{"compound": "InGaZnO4 in a low-density amorphous state at 4.75 g/cm³", "system": "metal with a share of the trapped electrons at interstitial H (charge -1; with two electrons trapped on metals)", "method": "r2SCAN ΔSCF", "remark": "not checked against measurements; a learned potential made the glass; without the cell's charged background, about 0.2 eV higher per unit of positive charge; some sites may ionize in a larger cell; most sites include a lasting rearrangement of the glass; most sites are probably less stable than at charge +1", "Ga 2p XPS binding-energy shift from the element's average in the defect-free film (mean over 5 Ga-occupied sites) [eV]": -0.74, "ΔEB(Ga 2p) relative to the Ga average in the defect-free film (minimum of 5 Ga sites) [eV]": -1.06, "shift in Ga 2p core-electron binding energy (ΔCEBE) from the Ga average of the film without defects, maximum of 5 gallium sites [eV]": -0.52}